Simulation summary

crystal; system; theory; remark; result
vertical heterostructure of one HfSe2 monolayer on one polar α-In2Se3-type Ga2Se3 monolayer; 1×1 on 1×1 cells, the polar layer strained to fit, the polar layer's dipole away from HfSe2, which lies on its sixfold side; optB86b-vdW; not checked against measurements; "interlayer binding energy 22.06 meV/Å²; interlayer spacing between the facing atomic planes 3.060 Å"
bilayer of MoSSe (Se-Mo-S from the bottom) on MoSSe (S-Mo-Se from the bottom) sliding from AbA BcB to AbA CaC stacking; sites lettered from the bottom, anions in capitals; optB86b-vdW; "not checked against measurements; sensitive to the choice of valence shells"; "interlayer binding energy 24.63 meV/Å²; sliding barrier 14.64 meV per unit cell; sliding barrier per area 1.626 meV/Å²; peak interlayer shear stress 442 MPa"
van der Waals stack of 5 MoS2 sheets in the order AbA, BcB, AbA, CaC, AbA; sites lettered from the bottom, anions in capitals; DFT (LDA); "not checked against measurements; the LDA lacks long-range dispersion"; interlayer binding energy (per interface) 12.59 meV/Å²
3-layer stack of BN in Ab Bc Cb stacking; sites lettered from the bottom, anions in capitals; DFT (LDA); "not checked against measurements; the LDA lacks long-range dispersion"; interlayer binding energy (per interface) 10.14 meV/Å²
sliding α-In2Se3 vdW bilayer (outer cation planes fourfold coordinated, initial stacking AbBcA BaCcB, final stacking AbBcA CbAaC); at -2% biaxial strain, sites lettered from the bottom, anions in capitals; DFT (LDA); "not checked against measurements; a layer's own planes slip at some shifts, so it may keep its form only by symmetry; the LDA lacks long-range dispersion"; interlayer binding energy 11.08 meV/Å²
6-layer stack of H-MoTe2 in AbA BcB AbA BcB AbA BcB stacking; sites lettered from the bottom, anions in capitals; r²SCAN+rVV10; not checked against measurements; "interlayer binding energy (per interface) 21.69 meV/Å²; electrostatic potential step (vacuum above minus below) -51.5 mV; out-of-plane 2D polarization (positive upward) -0.456 pC/m"
GaSe-type AlTe monolayer on a polar α-In2Se3 monolayer; 1×1 on 1×1 cells, the polar layer strained to fit, the polar layer's dipole away from GaSe-type AlTe, which lies on its sixfold side; optB86b-vdW; not checked against measurements; "interlayer binding energy 20.91 meV/Å²; interlayer spacing between the facing atomic planes 3.090 Å; electrostatic potential step (vacuum above minus below) -0.726 V"
AbA BcB AbA CaC AcA polytype of 5-layer WSe2; sites lettered from the bottom, anions in capitals; r²SCAN+rVV10; not checked against measurements; "interlayer binding energy (per interface) 22.04 meV/Å²; electrostatic potential step (vacuum above minus below) 49.5 mV; out-of-plane 2D polarization (positive upward) 0.438 pC/m"
antiparallel bilayer PtSe2 sliding from AbC AcB to AbC BaC stacking; sites lettered from the bottom, anions in capitals; DFT (LDA); "not checked against measurements; the LDA lacks long-range dispersion"; interlayer binding energy 17.14 meV/Å²
a 4-layer stack of WS2 in AbA BcB CbC BaB stacking; sites lettered from the bottom, anions in capitals; r²SCAN+rVV10; not checked against measurements; "interlayer binding energy (per interface) 22.34 meV/Å²; electrostatic potential step (vacuum above minus below) -108.1 mV; out-of-plane 2D polarization (positive upward) -0.957 pC/m"
a bilayer of H-WSTe (Te-W-S from the bottom) on MoSe2 sliding from AbA BcB to AbA CaC stacking; sites lettered from the bottom, anions in capitals, strained to a common lattice; DFT (LDA); "not checked against measurements; the LDA lacks long-range dispersion"; interlayer binding energy (in AbA CaC stacking) 13.78 meV/Å²
monolayer PtS2 on a polar monolayer of CuInP2S6; √3×√3 on 1×1 cells, rotated by 30°, the polar layer strained to fit, the polar layer's dipole away from PtS2, which lies on its side without the Cu; r²SCAN+rVV10; not checked against measurements; "interlayer binding energy 16.78 meV/Å²; interlayer spacing between the facing atomic planes 3.080 Å; electrostatic potential step (vacuum above minus below) -0.658 V; electron transfer from the polar layer to PtS2 5.51 ×10¹² cm⁻²"